r2SCANh, of the electrons alone, at long wavelengths predicts that Rb4NaLu3Ta2O12 (space group P2_12_12, no. 18) has a refractive index of 1.775 and a birefringence of 0.156. r2SCAN, of the electrons alone, at long wavelengths gives ReAlSi (space group I4mm, no. 107) a refractive index of 4.079 and a birefringence of 0.153.